Calculated properties

Q: What does PBEsol give for PdIn (Pm-3m)?
A: The density ρ is 10.70 g cm⁻³, the average nearest-neighbor distance is 2.815 Å, the unit-cell parameter a is 3.250 Å and the avg. NN distance at the Pd site (8 neighbors) is 2.815 Å.
As measured, PdIn (Pm-3m) has a = 3.249 Å (B2).